With r²SCAN, we obtain for Sn in Ge(001) at +1% strain under Cl at Δμ = −0.35 eV a clearing threshold in Δμ of -0.852 eV, a mean surface stress of 0.0129 N/m, a distance in Δμ to the closest phase boundary of 0.47 eV and a segregation energy (E<sub>segr</sub>) of -0.243 eV.

Calculations on P in +3% strained Si(001) in the presence of As (Δμ = 0 eV) with r²SCAN yield a clearing threshold in Δμ of -0.896 eV, a mean surface stress of 2.00 N/m, a distance in Δμ to the closest phase boundary of 0.83 eV and a segregation energy (E<sub>segr</sub>) of -0.301 eV.